Simulation summary

Task: estimate the HSE06 on r2SCAN geometries result for an O atom (neighbours Ga at 1.85 Å (which has 4 O), In at 2.19 Å (6 O), In at 2.43 Å (5 O), In at 2.50 Å (6 O); 2.85 Å from the defect) at interstitial H (charge -1; as H on metal; nearest metals In at 1.7 Å, In at 3.0 Å, Ga at 3.1 Å, Ga at 3.3 Å and Ga at 3.6 Å) in a-In–Ga–Zn–O with cation ratio In:Ga:Zn = 2:3:1 (remark: such values missed their lab check; a learned potential made the glass; usually not the lowest form at this charge).
Answer: nuclear quadrupole coupling constant C_Q of ¹⁷O 3.55 MHz and η (EFG) 0.65

Q: What does LAK on r2SCAN geometries give for an O atom (bonded to 3 In and 1 Ga at 2.08 to 2.27 Å) in amorphous ternary oxide containing indium and gallium in a mole ratio of 2 to 1 (defect-free, quenched sample 6) (remark: such values missed their lab check; a learned potential made the glass)?
A: The nuclear quadrupole coupling constant C_Q of ¹⁷O is 2.13 MHz.

Task: estimate the HSE06 on r2SCAN geometries result for an O atom (bonded to 2 Ga and 1 Zn; 3.32 Å from the defect) at an O vacancy holding one H (charge +1; as H on metal; the missing O was bonded to 3 Ga; nearest metals Ga at 1.6 Å, Ga at 2.0 Å, Ga at 3.0 Å, Ga at 3.1 Å and Zn at 3.3 Å) in amorphous ternary oxide containing gallium and zinc in a mole ratio of 5 to 1 (remark: such values missed their lab check; a learned potential made the glass; includes a lasting rearrangement of the glass).
Answer: nuclear quadrupole coupling constant C_Q of ¹⁷O 5.51 MHz

Task: estimate the r2SCAN result for an O atom (bonded to 1 In, 1 Ga and 2 Zn; 3.20 Å from the defect) at interstitial H (charge -1; as H on metal; nearest metals Zn at 1.6 Å, In at 2.2 Å, Zn at 2.6 Å, Ga at 2.7 Å and Ga at 3.1 Å) in a-In–Ga–Zn–O with cation ratio In:Ga:Zn = 1:3:6 (remark: such values missed their lab check; a learned potential made the glass; usually not the lowest form at this charge; includes a lasting rearrangement of the glass).
Answer: nuclear quadrupole coupling constant C_Q of ¹⁷O 3.37 MHz and η (EFG) 0.54